crystal, case, theory, remark, quadrupole coupling C_Q of ¹⁷O [MHz], field-gradient asymmetry η
reduced-density amorphous InGaZnO4 (ρ = 4.75 g cm⁻³), "O atom (bonded to 2 In and 1 Zn at 1.99 to 2.08 Å), defect-free quenched configuration #7", DFT (r2SCAN), such values missed their lab check; a learned potential made the glass, 4.83, 0.56